Simulation summary

the process HF + GeH(OH)2(GeH3) → H2 + GeF(OH)2(GeH3) in the aqueous phase (undissociated molecules at 1 mol/L in pure water, no explicit solvent) was studied in PBE0-D3(BJ)/SMD//B3LYP-D4 (remark: checked against only a few measurements; the continuum hydrates HF too weakly), where its Gibbs energy of reaction at 25 °C equals -48.9 kJ/mol.
the conversion of In(OH)2(NHIn(OH)2(H2O))(H2O) into In(OH)2(NH2)(H2O) and InCl(OH)2(H2O) by reaction with HCl in water (undissociated molecules at 1 mol/L in pure water, no explicit solvent) was studied in ωB97M-V/SMD//B3LYP-D4 (remark: checked against only a few measurements), where its Gibbs energy of reaction at 25 °C equals -95.5 kJ/mol and its electronic energy of reaction equals -75.0 kJ/mol.
Within r2SCAN-D4/SMD//B3LYP-D4, the aqueous reaction H2SO4 + In(OH)2(OIn(OH)2(H2O))(H2O) → S(O)2(OH)(OIn(OH)2(H2O)) + In(OH)3(H2O) (undissociated molecules at 1 mol/L in pure water, no explicit solvent) (remark: checked against only a few measurements) is found to have a Gibbs energy of reaction at 25 °C of -46.9 kJ/mol.
Within PBE0-D3(BJ)/SMD//B3LYP-D4, the conversion of Zn(OH)(OZn(OH)(H2O)2)(H2O)2 into Zn(OH)(NH2)(H2O)2 and Zn(OH)2(H2O)2 by reaction with NH3 in water (undissociated molecules at 1 mol/L in pure water, no explicit solvent) (remark: checked against only a few measurements) is found to have a Gibbs energy of reaction at 25 °C of 28.4 kJ/mol.
the aqueous reaction Si(OH)3(OCH3) + HF → CH3OH + SiF(OH)3 (undissociated molecules at 1 mol/L in pure water, no explicit solvent) was studied in ωB97M-V/SMD//B3LYP-D4 (remark: checked against only a few measurements; the continuum hydrates HF too weakly), where its Gibbs energy of reaction at 25 °C equals -43.4 kJ/mol and its electronic energy of reaction equals -38.7 kJ/mol.
Within LC-ωPBE-D3(BJ)/SMD//B3LYP-D4, the aqueous reaction HF + H6N2O2Si2 (SMILES O[Si]1(O)N[SiH2]N1) → SiF(OH)2(NHSiH2NH2) (undissociated molecules at 1 mol/L in pure water, no explicit solvent) (remark: checked against only a few measurements; the continuum hydrates HF too weakly) is found to have a Gibbs energy of reaction at 25 °C of -123.4 kJ/mol.
Within ωB97M-V/SMD//B3LYP-D4, the process H2O + SiH(OH)(PH2)(SiH3) → Si(OH)2(PH2)(SiH3) + H2 in the aqueous phase (undissociated molecules at 1 mol/L in pure water, no explicit solvent) (remark: checked against only a few measurements) is found to have a Gibbs energy of reaction at 25 °C of -79.2 kJ/mol and an electronic energy of reaction of -67.0 kJ/mol.
the reaction H2O2 + Sn(OH)3(OIn(OH)2(H2O)) → In(OH)2(OOH)(H2O) + Sn(OH)4 in aqueous solution (undissociated molecules at 1 mol/L in pure water, no explicit solvent) was studied in ωB97M-V/SMD//B3LYP-D4 (remark: checked against only a few measurements), where its Gibbs energy of reaction at 25 °C equals 11.8 kJ/mol and its electronic energy of reaction equals 28.5 kJ/mol.
Within ωB97M-V/SMD//B3LYP-D4, the reaction HF + SiF2(NH2)(N(SiH3)2) → SiF3(NH2) + SiH3(NHSiH3) in aqueous solution (undissociated molecules at 1 mol/L in pure water, no explicit solvent) (remark: checked against only a few measurements; the continuum hydrates HF too weakly) is found to have a Gibbs energy of reaction at 25 °C of -66.1 kJ/mol and an electronic energy of reaction of -51.6 kJ/mol.
Within LC-ωPBE-D3(BJ)/SMD//B3LYP-D4, the process Si(OH)(NH2)2(OSiH3) + H2O → Si(OH)2(NH2)2 + SiH3(OH) in the aqueous phase (undissociated molecules at 1 mol/L in pure water, no explicit solvent) (remark: checked against only a few measurements) is found to have a Gibbs energy of reaction at 25 °C of 8.2 kJ/mol.
the aqueous reaction CH3C(O)OOH + Si(OH)(AsH2)(SiH3)2 → CH3COOH + Si(OH)(AsH2)(SiH3)(OSiH3) (undissociated molecules at 1 mol/L in pure water, no explicit solvent) was studied in PBE0-D3(BJ)/SMD//B3LYP-D4 (remark: checked against only a few measurements), where its Gibbs energy of reaction at 25 °C equals -495.9 kJ/mol.
Within ωB97M-V/SMD//B3LYP-D4, the process H2O + Si(OH)3(NHSiF3) → SiF3(NH2) + Si(OH)4 in the aqueous phase (undissociated molecules at 1 mol/L in pure water, no explicit solvent) (remark: checked against only a few measurements) is found to have a Gibbs energy of reaction at 25 °C of -44.6 kJ/mol and an electronic energy of reaction of -26.2 kJ/mol.
the process NH3 + Si2H6 → SiH3(NH2) + SiH4 in the aqueous phase (undissociated molecules at 1 mol/L in pure water, no explicit solvent) was studied in LC-ωPBE-D3(BJ)/SMD//B3LYP-D4 (remark: checked against only a few measurements), where its Gibbs energy of reaction at 25 °C equals -33.0 kJ/mol.
the process CH3C(O)OOH + Ge(SiH3)(OSiH3)3 → CH3COOH + Ge(OSiH3)4 in the aqueous phase (undissociated molecules at 1 mol/L in pure water, no explicit solvent) was studied in ωB97M-V/SMD//B3LYP-D4 (remark: checked against only a few measurements), where its Gibbs energy of reaction at 25 °C equals -435.2 kJ/mol and its electronic energy of reaction equals -439.3 kJ/mol.
Within r2SCAN-D4/SMD//B3LYP-D4, the process HF + SiH(OH)(GeH3)(SiH3) → SiF(OH)(GeH3)(SiH3) + H2 in the aqueous phase (undissociated molecules at 1 mol/L in pure water, no explicit solvent) (remark: checked against only a few measurements; the continuum hydrates HF too weakly) is found to have a Gibbs energy of reaction at 25 °C of -113.9 kJ/mol.
the aqueous reaction H2O + GeH2(GeH3)2 → H2 + GeH(OH)(GeH3)2 (undissociated molecules at 1 mol/L in pure water, no explicit solvent) was studied in ωB97M-V/C-PCM//B3LYP-D4 (remark: checked against only a few measurements), where its Gibbs energy of reaction at 25 °C equals 5.1 kJ/mol.